According to rev-vdW-DF2, HCO(ads) on Ru(0001) at a preadsorbed hfac coverage of 1.3 nm⁻² (1.59 nm² cell, hfac: hexafluoroacetylacetonate) (remark: this method missed its lab check on clean surfaces; an adsorbed state may be short-lived; the clean surface's cell may differ in width) has a change in adsorption energy from the clean surface (positive if weaker) of -0.01 eV. According to r2SCAN+rVV10//rev-vdW-DF2, NH3(ads) on Ir(211) at a preadsorbed hfac coverage of 1.6 nm⁻² (1.82 nm² cell, hfac: hexafluoroacetylacetonate) (remark: the same calculation in rev-vdW-DF2 missed its lab check on clean surfaces; the clean surface's cell may differ in width) has a change in adsorption energy from the clean surface (positive if weaker) of -0.34 eV.